We ran r2SCAN+U shifted to the HSE06 gap on LiSm2FeO6 (R-3) (remark: 4f levels left out) and found that its computed absorption threshold measured from the band-gap energy is 0.15 eV, its direct-transition absorption onset at α = 10 × 10⁴ cm⁻¹ is 2.99 eV, its α_dir(589 nm) is 0.00 per μm and its photovoltaic efficiency limit of a 0.5 μm film from direct optical transitions is 7.1 %. We ran r2SCAN meta-GGA on CrNi9Ga2 (P4/mmm) and found that its computed band-gap energy is 0.00 eV. When Li4IrAgSn2 (P-4m2) is calculated with r2SCAN meta-GGA, the formation energy from the elements is -0.39 eV/atom. When Cr2Fe (Fmmm) is calculated with r2SCAN meta-GGA (remark: elastically unstable), the single-crystal elastic constant C44 is -12.9 GPa, the single-crystal elastic constant C55 is 117 GPa and the single-crystal elastic constant C66 is 91.5 GPa. We ran r2SCAN meta-GGA on HfNiPtGa (F-43m) and found that its optical dielectric constant (real part, 633 nm) is 5.8 and its Im(ε) at 633 nm is 12. We ran r2SCAN meta-GGA on SrPtP2 (P2/m) and found that its density of states at the Fermi level is 0.080 per eV per atom. We ran r2SCAN meta-GGA on HfZrIr6 (P4/mmm) and found that its ρλ figure of merit along the worst transport axis is 8.94 ×10⁻¹⁶ Ω m². We ran r2SCAN+U on Bi2Fe2O7 (Fd-3m) and found that its Bi 6s projected DOS at the Fermi level (states/eV per Bi atom) is 0.25, its Bi 6p projected DOS at the Fermi level (states/eV per Bi atom) is 0.014, its Fe 3d projected DOS at the Fermi level (states/eV per Fe atom) is 0.17 and its O 2p projected DOS at the Fermi level (states/eV per O atom) is 0.40. We ran r2SCAN + SOC on CsRb2H3 (P-3m1) and found that its SOC-corrected r2SCAN band gap is 2.94 eV. When C20H17NO (P-1) is calculated with r2SCAN+rVV10, the electron occupation of the 2p subshell per nitrogen atom is 3.6 and the centroid of the occupied N 2p PDOS (E_VBM = 0) is -3.20 eV. We ran r2SCAN+rVV10 shifted to the HSE06 gap on Zr3PoCl7 (P1) and found that its RI at 589 nm (vibration direction 21° from a) is 2.49, its index of refraction at 589 nm for light polarized 33° from the c-axis is 2.60 and its index of refraction at 56° to the b-axis for a wavelength of 589 nm is 2.93. When K2NaInI4 (P2/m) is calculated with r2SCAN+rVV10, the nearest-neighbour bond length d(Na–I) is 3.30 Å, the nearest-neighbour bond length d(In–I) is 3.43 Å and the nearest-neighbour bond length d(K–I) is 3.43 Å.